{"compound": "gallium(III) antimonide", "system": "Si_Sb–Te_Sb complex, Cs-symmetric defect, net charge 0", "method": "HSE06 at r²SCAN's lattice", "mean distance from Si to 4 Ga neighbours (for the defect's Si, 64-site cell, one k-point) [Å]": 2.433}